{"formula": "θ-Al₂O₃", "case": "Er substitutional on Al (4-fold site), on 1 of 24 sublattice sites", "xc": "LC-ωPBE", "calculated HOMO-LUMO gap [eV]": 11.20, "total spin magnetic moment of the cell [μ_B]": 3, "largest local magnetic moment (spin contribution) [μ_B]": 2.955}
{"formula": "Cu₃Al₄", "sg": "R3̄m, No. 166", "case": "(112̄0) facet, film 5.6 angstroms in thickness", "xc": "r²SCAN", "work function [eV]": 4.29}
{"formula": "Cs₂CdGeS₂O₂", "sg": "C2, No. 5", "xc": "PBEsol", "remark": "doubtful: the cell and its end members may not have kept one structure", "mixing enthalpy with respect to I4̄ Cs₂CdGeO₄ and I4̄ Cs₂CdGeS₄ [meV per atom]": 46.92}
{"formula": "PtNi₃Si₄", "sg": "P2₁/m, No. 11", "xc": "PBEsol", "cell volume per atom [Å³/atom]": 12.6}
{"formula": "TaSnS₃Se", "sg": "P3m1, No. 156", "case": "neutral missing S atom (site 1 of 3), periodic cell with 24 atoms", "xc": "rVV10", "average DOS within approximately ±0.4 eV of the Fermi level [states/eV per atom]": 0.311}
{"formula": "La₂CuZnSi₂", "sg": "P6̄m2, No. 187", "case": "neutral missing Si atom (next to 3 Zn), 24-atom supercell, referenced to the pure elements", "xc": "AM05", "remark": "doubtful: it includes the strain energy of another functional's geometry", "defect formation energy [eV]": 2.47}
{"formula": "Ti₂NiAs", "sg": "P2₁/m, No. 11", "xc": "MACE-MPA-0 (machine-learned potential)", "remark": "without LO-TO splitting", "highest Γ-point phonon frequency [1/cm]": 228}
{"formula": "HfRhAs", "case": "(10-10) film, about 11 Å thick (on the ordered crystal's own axes)", "xc": "TASK", "work function [eV]": 3.14}
{"formula": "Ga₂TeS", "sg": "Cm, No. 8", "case": "neutral Te-on-S antisite defect (site 3 of 3), 36-atom supercell, referenced to the pure elements", "xc": "HSE06+D3(BJ)", "remark": "doubtful: it includes the strain energy of another functional's geometry", "defect formation energy [eV]": 0.75}
{"formula": "LiNbO3-type MgTiO3", "sg": "R3c", "case": "Br substituting for O, 1 in 24", "xc": "r²SCAN", "substitutional energy [eV]": 6.14}
{"formula": "Ga₃Al₂PAs₄", "sg": "Cm, No. 8", "xc": "TM", "remark": "doubtful: it includes the strain energy of another functional's geometry", "formation energy per atom [eV/atom]": -0.35}
{"formula": "Ti6Bi2N", "case": "(0001) film, about 14 Å thick (on the ordered crystal's own axes), with Sc for the outermost Bi", "xc": "PBEsol", "total magnetic moment per atom [μ_B/atom]": 0.18}
{"formula": "NiNb₂S₄Se₂", "sg": "C2/m, No. 12", "case": "sheet, 2-layer", "xc": "HSE03", "calculated E_g [eV]": 0.00}
{"formula": "Ti₂CO", "sg": "I4₁/amd, No. 141", "case": "P substitutional on C, on 1 of 8 sublattice sites", "xc": "LDA", "average DOS within approximately ±0.4 eV of the Fermi level [states/eV per atom]": 0.410}
{"formula": "Rh₂CuAl₈", "sg": "C2/m, No. 12", "case": "(010) facet, film 13.6 angstroms in thickness", "xc": "PBEsol", "work function [eV]": 4.38}
{"formula": "CdSnWO₆", "sg": "P4₂nm, No. 102", "case": "(100) facet, film 9.7 angstroms in thickness", "xc": "HSE06", "calculated E_g [eV]": 3.88}
{"formula": "PdAu12Ag3", "sg": "P4/mmm", "case": "neutral Ag vacancy (site 1 of 2), 32-atom cell, from the pure elements", "xc": "TM", "remark": "doubtful: it includes the strain energy of another functional's geometry", "defect formation energy [eV]": 1.20}
{"formula": "MgCdSSe", "sg": "Pmc2₁, No. 26", "case": "(010) facet, film 21.5 angstroms in thickness", "xc": "HSE06", "mean NN distance [Å]": 2.506, "geometric slab thickness excluding atomic radii [Å]": 19.57, "closest atom–atom distance [Å]": 2.451}
{"formula": "GeSeTe", "sg": "P2₁/m, No. 11", "xc": "rVV10", "cell volume per atom [Å³/atom]": 28.7}
{"formula": "Mg2Zn3Se3Te2", "sg": "Cm", "case": "neutral Zn vacancy (site 3 of 3), 30-atom cell", "xc": "SCAN+rVV10", "remark": "doubtful: the moment doesn't fit the electron count, so bands are partly filled on this k-mesh", "total spin magnetic moment of the cell [μ_B]": 1.236, "largest local magnetic moment (spin contribution) [μ_B]": 0.213}
{"formula": "Ba₂PoMnO₆", "sg": "Fm3̄m, No. 225", "case": "(110) facet, film 5.8 angstroms in thickness", "xc": "HSE12", "remark": "not the ground state", "E_vac − E_VBM [eV]": 6.32}
{"formula": "CdHg₂STe₂", "sg": "Imm2, No. 44", "xc": "Stillinger-Weber (force field)", "min. optical phonon freq. at Γ (imag. as negative) [1/cm]": 47.99}
{"formula": "Cu₄In₄TeSe₃S₄", "sg": "P1, No. 1", "xc": "PBEsol", "formation energy per atom [eV/atom]": -0.39}
{"formula": "MoB", "sg": "C2/c, No. 15", "case": "Ru substitutional on Mo, on 1 of 14 sublattice sites", "xc": "PET-OMat-S (machine-learned potential)", "substitutional energy [eV]": 0.86}
{"formula": "K₃H₂F", "sg": "I4/mmm, No. 139", "case": "neutral missing H atom, 30-atom supercell, referenced to the pure elements", "xc": "HSE06", "remark": "doubtful: it includes the strain energy of another functional's geometry", "defect formation energy [eV]": 1.17}
{"formula": "hexagonal β-CuCNS", "case": "Ni substitutional on Cu, on 1 of 8 sublattice sites", "xc": "PBEsol+U", "total spin magnetic moment of the cell [μ_B]": 1, "largest local magnetic moment (spin contribution) [μ_B]": 0.873}
{"formula": "Cs₄RuO₄", "sg": "I4/m, No. 87", "case": "Br substitutional on O, on 1 of 16 sublattice sites", "xc": "Hartree-Fock", "remark": "not the ground state", "total spin magnetic moment of the cell [μ_B]": 7, "largest local magnetic moment (spin contribution) [μ_B]": 1.448}
{"formula": "NbW₃", "sg": "Fm3̄m, No. 225", "case": "neutral missing Nb atom, periodic cell with 32 atoms", "xc": "PBEsol", "average DOS within approximately ±0.4 eV of the Fermi level [states/eV per atom]": 0.554}
{"formula": "NbGeAs", "sg": "P4/nmm, No. 129", "case": "(100) facet, film 7.1 angstroms in thickness", "xc": "PBEsol+DMFT", "largest paramagnetic-state d-shell local moment at long times [μ_B]": 0.277, "maximum instantaneous local moment of a d shell [μ_B]": 1.786, "mass enhancement factor": 1.161}
{"formula": "Sn₄S₃Se₃Te₂", "sg": "Pm, No. 6", "xc": "r2SCAN+rVV10", "average distance from S to its 3 nearest neighbors [Å]": 2.620}
{"formula": "TiWNi₂Si₂", "sg": "P2₁/m, No. 11", "case": "(010) facet, film 9.0 angstroms in thickness", "xc": "OFR2", "average DOS within approximately ±0.2 eV of the Fermi level [states/eV per atom]": 0.699}
{"formula": "Ta₅W", "sg": "P4/mmm, No. 123", "case": "(110) facet, film 4.6 angstroms in thickness", "xc": "PBEsol", "calculated E_g [eV]": 0.00}